First-principles data

With r2SCANh, we obtain for 1T-lithium vanadium disulfide a calculated energy gap of 1.1 eV.
With DFT-PBEsol, we obtain for CaLa4Ti4O15 in P-3c1 (remark: without LO-TO splitting) a highest Γ-point phonon frequency of 771 cm^-1.
Calculations on monoclinic lutetium gold scandium selenide LuAu2ScSe4 in #14 with r2SCANh yield an atomic volume of 25 Å³ per atom.
With DFT-r2SCAN, we obtain for tetragonal Zr2Fe intermetallic in #140 a heat of formation of 0.0 eV/atom.
With DD-r2SCANH with spin-orbit coupling, we obtain for tetragonal germanium(IV) sulfide in #122 a DD-r²SCANH direct–fundamental gap difference Eg,dir − Eg of 0.33 eV.
Calculations on AlB2-type lutetium diboride with G₀W₀@r2SCAN yield a G0W0 quasiparticle lifetime of electrons 2 eV above the Fermi level of 5.5 fs, a G0W0 electron inelastic mean free path at 2 eV of 5.5 nm, a G0W0 electron inelastic mean free path at 5 eV of 2.6 nm, a G0W0 hole lifetime at 2 eV of 7.2 fs and an inelastic mean free path (IMFP) of 2 eV holes from G₀W₀ of 3.3 nm.
Calculations on the (30-1) facet of monoclinic NiCu4Al5 intermetallic in #12 (nonmagnetic calculation) with DFT-r2SCAN yield an E_surf of 1.7 J m-2.
Calculations on Cu(BF4)F in P212121 with r2SCAN+U+rVV10 yield a calculated direct band gap of 3.51 eV.
Calculations on trigonal calcium yttrium sulfide CaY2S3 in #164 with DFT-r2SCAN yield an atomic volume of 22 Å³ per atom.
With Boltzmann equation in r2SCAN+U, we obtain for Mg4MnO5 in R-3m (temperature: 300, grain: 20) an average phonon linewidth-to-frequency ratio at 300 K from the Boltzmann transport equation with r2SCAN+U of 1.22 % and a κC/(κP + κC) at T = 300 K (r2SCAN+U phonon BTE) of 3.44 %.
Calculations on orthorhombic dysprosium molybdenum oxide DyMoO3 in #62 with r2SCAN+U yield a shear modulus μ of 72 GPa and a Young's modulus (Y) of 191 GPa.
With DFT-r2SCAN, we obtain for monoclinic scandium hafnium tantalum carbide ScHf2Ta3C6 in #12 a density of 12.03 g/cc, a signed distance to the hull of all other phases (positive above) of -6 meV/atom, a cohesive energy per atom of 8.11 eV/atom and a total DOS at the Fermi energy of 0.22 per eV per atom.
With isotropic Eliashberg theory in r2SCAN, we obtain for RbTcN2 in Cmce (spin-orbit: if heavy) a Tc from the isotropic Eliashberg equations using r2SCAN with any SOC correction applied of 0.0 K.
Calculations on hexagonal TbAu3In2 intermetallic in #194 (wavelength: 633, thickness: 10) with DFT-PBEsol yield a CIELAB b* of -1, a chroma C* of 2, a flat-surface absorptance averaged over the solar spectrum of 31 %, a daylight transmittance at a film thickness of 10 nm of 16 %, a photon-energy span of the hyperbolic band of 0.01 eV and an absolute reflectance anisotropy between polarizations at 633 nm of 4 points.
With DFT-r2SCAN, we obtain for orthorhombic holmium nickel carbide HoNiC2 in #38 a ρ(300 K) for 8 nm × 8 nm wire from r2SCAN of 49.9 μΩ cm.
With DFT-r2SCAN, we obtain for the (311) facet of monoclinic cesium barium tungsten oxide Cs2BaW2O8 in #15 an E_surf of 0.3 J m-2.